First-principles data

## amorphous phase of InGaZnO₄ (3 K/ps quench), O atom (bonded to 1 In, 2 Ga and 1 Zn; 2.84 Å from the defect) at an O vacancy holding one H (charge -1; as H on metal; the missing O was bonded to 2 In, 1 Ga and 1 Zn; nearest metals Zn at 1.7 Å, Ga at 1.7 Å, In at 2.0 Å, In at 2.3 Å and Zn at 3.2 Å)
HSE06 on r²SCAN geometries results
remark: such values missed their lab check; a learned potential made the glass; it may ionize in a larger cell; metals trap two of the electrons, and in HSE06 such forms are almost never as stable as charge +1; the sign means little, as η is near 1
¹⁷O C_Q: 2.11 MHz